Computed values

BSE on r²SCAN gives SrCa(O2)2 (C2/m) an O K-edge linear dichroism of 15.66 Mb and a BSE depth of the lowest-energy O K-edge XAS peak below the CBM of 4.1 eV. BSE on r²SCAN gives nitrosonium hexafluorophosphate (P1, #1) an O K-edge linear dichroism of 15.51 Mb and a BSE depth of the lowest-energy O K-edge XAS peak below the CBM of 8.0 eV. BSE on r²SCAN gives Ga₂OSe₂ (Cmc2₁, #36) an O K-edge linear dichroism of 3.35 Mb and a BSE depth of the lowest-energy O K-edge XAS peak below the CBM of -0.2 eV. BSE on r²SCAN predicts that (OF2)(CF4) (Cmc21) has an O K-edge linear dichroism of 22.60 Mb and a BSE depth of the lowest-energy O K-edge XAS peak below the CBM of 9.9 eV. BSE on r²SCAN gives RuO2F2 (Cmce) an O K-edge linear dichroism of 9.35 Mb and a BSE depth of the lowest-energy O K-edge XAS peak below the CBM of 2.7 eV. BSE on r²SCAN predicts that (NO)(BF3)(B2F7) (P1) has an O K-edge linear dichroism of 15.35 Mb and a BSE depth of the lowest-energy O K-edge XAS peak below the CBM of 8.5 eV. BSE on r²SCAN gives Ta₇Cu₃O₁₉ (P6₃/m, #176) an O K-edge linear dichroism of 0.98 Mb and a BSE depth of the lowest-energy O K-edge XAS peak below the CBM of 0.2 eV. BSE on r²SCAN gives (NOF2)(BF4) (C2) an O K-edge linear dichroism of 14.96 Mb and a BSE depth of the lowest-energy O K-edge XAS peak below the CBM of 7.3 eV. BSE on r²SCAN predicts that calcium peroxide (I4/mmm, #139) has an O K-edge linear dichroism of 16.75 Mb and a BSE depth of the lowest-energy O K-edge XAS peak below the CBM of 5.0 eV. BSE on r²SCAN predicts that AlK₂OHF₅ (P2, #3) has an O K-edge linear dichroism of 18.22 Mb and a BSE depth of the lowest-energy O K-edge XAS peak below the CBM of 8.1 eV. BSE on r²SCAN gives bismuth orthoborate (R3̄c, #167) an O K-edge linear dichroism of 1.56 Mb and a BSE depth of the lowest-energy O K-edge XAS peak below the CBM of 0.4 eV. BSE on r²SCAN predicts that tungsten trioxide (P4/nmm, #129) has an O K-edge linear dichroism of 1.04 Mb and a BSE depth of the lowest-energy O K-edge XAS peak below the CBM of -1.3 eV. BSE on r²SCAN gives (OF3)(PF6) (R3) an O K-edge linear dichroism of 19.66 Mb and a BSE depth of the lowest-energy O K-edge XAS peak below the CBM of 4.3 eV. BSE on r²SCAN gives Ca₂O₂F₂ (C2/c, #15) an O K-edge linear dichroism of 10.17 Mb and a BSE depth of the lowest-energy O K-edge XAS peak below the CBM of 5.5 eV. BSE on r²SCAN gives O₂NbF₆ (Immm, #71) an O K-edge linear dichroism of 16.84 Mb and a BSE depth of the lowest-energy O K-edge XAS peak below the CBM of 3.6 eV. BSE on r²SCAN gives TaOF3 (I4/m) an O K-edge linear dichroism of 3.91 Mb and a BSE depth of the lowest-energy O K-edge XAS peak below the CBM of 1.5 eV. BSE on r²SCAN gives CuLa₃O₆ (P2/m, #10) an O K-edge linear dichroism of 2.42 Mb and a BSE depth of the lowest-energy O K-edge XAS peak below the CBM of 1.6 eV. BSE on r²SCAN gives Bi₂OF₄ (P2₁/m, #11) an O K-edge linear dichroism of 3.48 Mb and a BSE depth of the lowest-energy O K-edge XAS peak below the CBM of 0.9 eV. BSE on r²SCAN gives aluminum vanadate (P1̄, #2) an O K-edge linear dichroism of 3.53 Mb and a BSE depth of the lowest-energy O K-edge XAS peak below the CBM of 3.3 eV. BSE on r²SCAN gives tantalum oxytribromide (P4₂/mnm, #136) an O K-edge linear dichroism of 4.09 Mb and a BSE depth of the lowest-energy O K-edge XAS peak below the CBM of 0.6 eV. BSE on r²SCAN gives CsWO₂F₅ (C2, #5) an O K-edge linear dichroism of 15.24 Mb and a BSE depth of the lowest-energy O K-edge XAS peak below the CBM of 4.0 eV. BSE on r²SCAN predicts that KBOF₃ (P1̄, #2) has an O K-edge linear dichroism of 17.40 Mb and a BSE depth of the lowest-energy O K-edge XAS peak below the CBM of 7.8 eV. BSE on r²SCAN gives NbNOF₆ (I2₁3, #199) an O K-edge linear dichroism of 0.00 Mb and a BSE depth of the lowest-energy O K-edge XAS peak below the CBM of 7.9 eV. BSE on r²SCAN predicts that WSbOF9 (P4/n) has an O K-edge linear dichroism of 6.09 Mb and a BSE depth of the lowest-energy O K-edge XAS peak below the CBM of 4.3 eV.